Simulation summary

[r²SCAN+rVV10] initially bare α-MoO3(010), after adsorbing 5.4 HBr per nm², reaction HBr(g) → HBr(surface, split or whole), 1.29 nm² cell (remark: not checked against measurements; a rebuilt layer, which a real surface needn't reach; the slab may be too thin): mean energy of reaction for building up this coverage from zero = -0.43 eV, mean energy change of the reaction on going from 3.1 nm⁻² to this coverage = -0.44 eV
[rev-vdW-DF2] reaction Ru(C6H6)(chd)* → Ru(cyclo[CH2CHCHCHCHCH])(C6H6)* + H* on Ru(10-15) precovered with 5.9 CO per nm², 1.69 nm² cell, chd: 1,3-cyclohexadiene (remark: this method missed its lab check on clean surfaces' barriers; any barrier to entering the layer is left out): transition-state energy referenced to the vapor-phase reactant = -3.44 eV
[r²SCAN with half a core hole] amorphous indium gallium zinc oxide with an atomic ratio of In:Ga:Zn = 1:3:6, O atom (neighbours Ga at 1.87 Å (which has 4 O), Ga at 1.94 Å (4 O), Zn at 2.02 Å (4 O), In at 2.28 Å (6 O)), defect-free, quenched sample 6, 1 eV broadening, energy scale calibrated to ZnO's measured peak (remark: such values missed their lab check; a learned potential made the glass): photon energy at which the O K-edge absorption cross section first reaches 0.25 Mb = 532.76 eV, center of gravity of the O K-edge absorption from 528 to 548 eV = 539.18 eV, O K-edge NEXAFS peak position (1st of 2) = 535.0 eV, E_peak (O K-edge XAS, 2nd of 2 peaks) = 538.2 eV
[r²SCAN on HSE06 geometries] monoclinic HfO₂, Y_Hf–Liᵢ pair, charge +1, spin 1/2, about C1 symmetry, nucleus: O with 3 Hf at 2.04 to 2.18 Å, 2.65 Å from the atom with the most spin (remark: a lower, rearranged state exists; in a test radical the isotropic part was over 25% off the all-electron value): a_iso(¹⁷O) = -19.7 MHz, electron–nuclear dipolar coupling constant T for ¹⁷O (A∥ = A_iso + 2T) = -19.9 MHz
[rev-vdW-DF2] atomic Cl on Al(CH₃)-precovered (6.9 nm⁻²) Al/Rh-terminated RhAl(110), 1.01 nm² cell (remark: this method missed its lab check on clean surfaces; the layer rearranges into a higher form than its reference, and a lower one may exist): E_ads (negative if bound) = -2.76 eV, weakening of adsorption relative to the clean surface (positive if weaker) = 0.79 eV
[r²SCAN+rVV10] RuAl/Hf₀.₅Zr₀.₅O₂/RuAl capacitor (polar Pca2_1 (001) film, (110) electrodes, short-circuited), 8 cation planes thick, ordered alloy, CsCl-type RuAl strained to fit the film, abrupt single-domain model, polarization counted from cubic fluorite, with 1/2 O removed and 1/2 F added for each outermost cation at its top interface, polarized toward the top interface, at the interface that the polarization points toward (remark: not checked against measurements; the film reconstructed here): Zr(film)–Ru(electrode) contacts per unit interface area = 8.8 per nm², smallest interatomic separation between film-side Zr and electrode-side Ru = 2.59 angstrom, mean contact distance d(Zr_film–Ru_electrode) = 3.18 angstrom, Hf(film)–Ru(electrode) contacts per unit interface area = 7.6 per nm², smallest interatomic separation between film-side Hf and electrode-side Ru = 2.70 angstrom, mean contact distance d(Hf_film–Ru_electrode) = 3.04 angstrom
[HSE06-D3(BJ)//r²SCAN+rVV10 with a CCSD(T) cluster correction] β-Si₃N₄(0001) with OH and NH coverages of 6.0 and 6.0 nm⁻², etch step (*N)2(*NH)SiF + HF(g) → (*N)2SiF2···*NH2 (HF adding across the Si-N back bond (to *NH)), 1.50 nm² cell (remark: r2SCAN+rVV10 missed its lab check on barriers; the surface is metastable, as it has a lower form): E_act (adsorbed reactants → TS) = 1.51 eV
[r²SCAN] 3C-CSi, Zn_Si, net spin 2 μB at charge 0 and 1 μB at charge -1 (remark: this method missed its lab check): acceptor ionization energy (0/-) = 0.56 eV, E_c − ε(0/-) = 1.17 eV
[PBEsol] N diffusion along the coincidence interface of Mo(110) with N-terminated TiN(111), matched at 14:13 surface cells, rotated by 0.8°, TiN strained by 0.2% and -2.7% (remark: the same calculation in r2SCAN missed its lab check; an idealized interface): excess energy of N on a substitutional site over the most favorable N configuration there = 1.28 eV, relative energy of interstitial N, referenced to the most stable N state there = 0.00 eV
[ωB97M-V/SMD//B3LYP-D4] first transition state in the aqueous oxidation of the Si-H bond of Si-H on the dimer of a nine-atom cage cut from Si(100) and capped with H (a cluster model of silicon) by H2O2 with NH3, 3 further explicit waters, etchant at 1 mol/L, its parts already together, multistep oxidation; at this point: Si-O forms: Wiberg index of the scissile Si–H bond to the leaving group = 0.91, IAO partial charge of the central Si = 0.21 e, leaving-hydrogen IAO charge = -0.11 e, Si-O Wiberg bond order (forming bond) = 0.17
[HSE06 on r²SCAN+rVV10 geometries] w-AlN with 25% of the cation sites occupied by Mg and 25% by Zr (dopants in fully substituted c-axis columns), stress-free, Al24Mg12Zr12N48 cell, lowest unconstrained path found for polarization reversal in 48 formula units: computed band-gap energy (at the transition state) = 3.40 eV
[HSE06] rutile O₂Sn [P4₂/mnm], Ni_Sn, charge -1, spin 3/2, about D2h symmetry, nucleus: O with 1 Ni at 2.03 Å and 2 Sn at 2.03 to 2.04 Å, 2.03 Å from the atom with the most spin, mean of 4 alike (remark: the ground state is unsure): a_iso(¹⁷O) = -20.4 MHz, electron–nuclear dipolar coupling constant T for ¹⁷O (A∥ = A_iso + 2T) = -5.76 MHz, ¹⁷O C_Q = 6.59 MHz, η_Q = 0.26, Voronoi spin population of the atom = 0.113 electrons, N_s↑ − N_s↓ in the atom's PAW sphere = 0.008 electrons
[PBE0-D3(BJ)/SMD//B3LYP-D4] Si-Si bond rupture of Si(OH)₂-Si under attack by water (with help from H₃PO₄) in aqueous solution, on an edge of a ten-atom cage of silicon with H caps, as on a (100) face (cluster model), 3 further explicit waters, etchant at 1 mol/L, associative path (remark: this method missed its lab check): ΔG(separated reactants → product complex) at 25 °C = -47.6 kJ/mol
[PBEsol at r²SCAN's lattice] hexagonal La₂O₃ [P3̄m1], Hf_La–Hᵢ pair, charge +2, C1 symmetry: H-O bond distance at the defect site = 1.012 angstrom, H···A distance (A = nearest acceptor faced by the defect H, here O) = 1.619 angstrom
[PBEsol on rescaled r²SCAN geometries] SiTa₂ [I4/mcm], substrate-free layer, 1.03 nm thick, parallel to the (100) plane, 10 atomic layers, both faces Si-terminated, 300 K, current along [001] (remark: not checked against measurements): ballistic conductance divided by width (G_b/W) = 7.10 G₀/nm, Sharvin conductance per unit area = 0.537 ×10¹⁵ S/m², bulk-normalized ballistic conductance per area = 1.07, conductivity normalised by its bulk value at the same constant τ = 1.19
[r²SCAN] Ta at the Σ7(111) twist GB in fcc Cu, one solute atom per 1.16 nm² (remark: not checked against measurements): FS segregation energy with the solute in its most stable site on either fracture surface, substitutional site in bulk Cu as zero (negative = bound) = -0.25 eV
[r²SCAN+rVV10] vacancy-compensated, anion-doped Pca2₁ ZrO₂ with N on 3.12% of anion sites and 1.56% of O sites empty, (001) film at 0% biaxial strain, Zr32O61N2 cell, lowest unconstrained path found for polarization reversal in 32 formula units (remark: not checked against measurements; its saddle is one of uniform reversal): barrier height for polarization switching = 32.3 meV per formula unit
[r²SCAN] Al₂Au [Fm3̄m], one Ar atom captured by the Au monovacancy, Ar next to 8 Al, including the vacancy's formation, Ar taken from Ar gas, removed Au referred to the pure element (remark: not checked against measurements): dissolution energy neglecting zero-point vibrations = 7.03 eV, E_sol (with ZPE) = 7.06 eV
[DD-r²SCAN] beta-Ga₂O₃, Os_Ga, on the Ga site with 6 O neighbours at a mean 2.00 Å, net spin 3 μB at charge +2 and 2 μB at charge +1 (remark: such barriers missed their lab check, and real ones can be far lower): electron capture barrier from Marcus theory (initial charge state +2) = 1.19 eV
[r²SCAN+rVV10] Ca,Ta co-doped antipolar orthorhombic Pbca Hf₀.₅Zr₀.₅O₂ with 3.12% Ca and 6.25% Ta on the cation sites, stress-free, one quasi-random Zr15Hf14Ta2CaO64 cell: average AIM (Bader) charge of Ta = 3.04 e, average AIM (Bader) charge of Hf = 2.73 e, average AIM (Bader) charge of Zr = 2.69 e, average AIM (Bader) charge of Ca = 1.58 e, average AIM (Bader) charge of O = -1.35 e
[r²SCAN+rVV10] OH adsorbed on α-cristobalite SiO₂(101) with 4.9 Si-H per nm², coverage 0.61 per nm², intact (remark: at best metastable, as a reacted form is lower in r2SCAN+rVV10): net Bader charge of the adsorbate = -0.03 e, change in vacuum level on adsorption = 0.17 eV, absolute Hirshfeld spin moment of the adsorbate = 0.96 Bohr magnetons
[rev-vdW-DF2] SiH₂Cl₂* dissociating into SiHCl₂* and H* on Ru/Si-terminated RuSi (CsCl type) (110) precovered with 16.5 Ru per square nanometre, 0.97 nm² cell (remark: this method missed its lab check on clean surfaces' barriers; the surface itself rearranges; the program warned about an electronic state; an adsorbed state may be short-lived; no saddle was found on the path; further bonds break past the saddle): energy of the highest point on the proposed reaction path with respect to the isolated adsorbed products = 2.22 eV
[PBEsol on r²SCAN geometries] AlNi [Pm3̄m], vacancy-mediated vanadium diffusion, on Ni's site, paired with a vacancy of Ni, rich limits set by the pure elements or spontaneous vacancies, ignoring other compounds (remark: the same calculation in r2SCAN missed its lab check; an upper bound; diffusion in real samples may be far faster): Ni-rich activation energy for diffusion via equilibrium vacancies = 3.74 eV, Al-rich activation energy for diffusion via equilibrium vacancies = 2.62 eV
[r²SCAN with HSE06 band edges + a hydrogenic model with r²SCAN's band mass] MgZnO2 [Pmc21], Ga on Zn's site, an ordered alloy (remark: the host's gap may be too narrow; this method missed its lab check): ε(+/0) − E_v = 3.78 eV, donor ionization energy (+/0) = 0.08 eV